Simulation summary

* tetragonal Cs3TlCd2Ti2O8 in P-4, tetragonal: BEEF-vdW (remark: doubtful: the cell and its end members may not have kept one structure) excess enthalpy over a mechanical mixture of I-4 Cs2CdTiO4 and I-4 Tl2CdTiO4 1.784 meV/atom